Calculated properties

At the DFT (r2SCAN) level, Ba4PtAs in I4/mcm shows a size of the As NMR quadrupolar coupling CQ of 3.94 MHz and a highest pure quadrupole resonance frequency of arsenic of 1.97 MHz.
According to r2SCAN+U, Y2MgNiO6 in R-3 has a size of the O NMR quadrupolar coupling CQ of 5.94 MHz and a highest pure quadrupole resonance frequency of oxygen of 1.76 MHz.
At the DFT (r2SCAN) level, ordered HfTa0.5Nb2.5 in No. 139 shows a size of the Ta NMR quadrupolar coupling CQ of 603 MHz and a highest pure quadrupole resonance frequency of tantalum of 129 MHz.
At the DFT (r2SCAN) level, ordered Sr0.5Ca0.5ZnGa in No. 164 shows a size of the Ca NMR quadrupolar coupling CQ of 1.27 MHz, a highest pure quadrupole resonance frequency of calcium of 0.272 MHz, an electric field gradient (EFG) Vzz at zinc nuclei of 6.73 ×10²¹ V/m², an electric field gradient asymmetry η at the zinc nucleus of 0.00, a size of the Zn NMR quadrupolar coupling CQ of 19.9 MHz and a highest pure quadrupole resonance frequency of zinc of 5.96 MHz.
According to r2SCAN+rVV10, C15H16INO3 in No. 4 has a size of the I NMR quadrupolar coupling CQ of 1850 MHz and a highest pure quadrupole resonance frequency of iodine of 554 MHz.
At the DFT (r2SCAN) level, Ag2PbBiF8 in No. 2 shows a size of the Bi NMR quadrupolar coupling CQ of 134 MHz and a highest pure quadrupole resonance frequency of bismuth of 22.1 MHz.
According to r2SCAN+U+rVV10, RbMnVCl6 in No. 5 has a size of the Mn NMR quadrupolar coupling CQ of 4.81 MHz, a highest pure quadrupole resonance frequency of manganese of 1.31 MHz, an electric field gradient (EFG) Vzz at vanadium nuclei of 7.03 ×10²¹ V/m², an electric field gradient asymmetry η at the vanadium nucleus of 0.57, a size of the V NMR quadrupolar coupling CQ of 8.84 MHz and a highest pure quadrupole resonance frequency of vanadium of 1.83 MHz.
According to r2SCAN+rVV10, CsUOSe2 in No. 11 has a size of the O NMR quadrupolar coupling CQ of 0.624 MHz and a highest pure quadrupole resonance frequency of oxygen of 0.185 MHz.
According to DFT (r2SCAN), MgCu4Zn3 in P4/mmm has a size of the Cu NMR quadrupolar coupling CQ of 3.14 MHz and a highest pure quadrupole resonance frequency of copper of 1.73 MHz.
At the DFT (r2SCAN) level, CaCuScTeSe2 in No. 63 shows a size of the Cu NMR quadrupolar coupling CQ of 10.3 MHz, a highest pure quadrupole resonance frequency of copper of 5.17 MHz, an electric field gradient (EFG) Vzz at scandium nuclei of 1.27 ×10²¹ V/m², an electric field gradient asymmetry η at the scandium nucleus of 0.16, a size of the Sc NMR quadrupolar coupling CQ of 6.76 MHz and a highest pure quadrupole resonance frequency of scandium of 1.44 MHz.
According to DFT (r2SCAN), ZnIn2GaSn2 in No. 72 has a size of the In NMR quadrupolar coupling CQ of 53.9 MHz, a highest pure quadrupole resonance frequency of indium of 8.41 MHz, an electric field gradient (EFG) Vzz at gallium nuclei of -0.28 ×10²¹ V/m², an electric field gradient asymmetry η at the gallium nucleus of 0.34, a size of the Ga NMR quadrupolar coupling CQ of 1.17 MHz and a highest pure quadrupole resonance frequency of gallium of 0.596 MHz.
According to DFT (r2SCAN), Y4Ru2Zn in No. 166 has a size of the Zn NMR quadrupolar coupling CQ of 1.23 MHz and a highest pure quadrupole resonance frequency of zinc of 0.368 MHz.
At the r2SCAN+U+rVV10 level, KAgCoBr4 in No. 82 shows a size of the Br NMR quadrupolar coupling CQ of 116 MHz and a highest pure quadrupole resonance frequency of bromine of 61.4 MHz.
At the DFT (r2SCAN) level, LaZn2Al2 in I4/mmm shows a size of the Zn NMR quadrupolar coupling CQ of 11.1 MHz, a highest pure quadrupole resonance frequency of zinc of 3.32 MHz, an electric field gradient (EFG) Vzz at aluminum nuclei of 0.21 ×10²¹ V/m², an electric field gradient asymmetry η at the aluminum nucleus of 0.00, a size of the Al NMR quadrupolar coupling CQ of 0.758 MHz and a highest pure quadrupole resonance frequency of aluminum of 0.227 MHz.
At the DFT (r2SCAN) level, HfTiCu3 in No. 129 shows a size of the Ti NMR quadrupolar coupling CQ of 12.9 MHz and a highest pure quadrupole resonance frequency of titanium of 2.77 MHz.
According to DFT (r2SCAN), SrNi2GeAs in No. 107 has a size of the Ni NMR quadrupolar coupling CQ of 4.59 MHz, a highest pure quadrupole resonance frequency of nickel of 2.44 MHz, an electric field gradient (EFG) Vzz at germanium nuclei of 12.3 ×10²¹ V/m², an electric field gradient asymmetry η at the germanium nucleus of 0.00, a size of the Ge NMR quadrupolar coupling CQ of 58.1 MHz and a highest pure quadrupole resonance frequency of germanium of 9.68 MHz.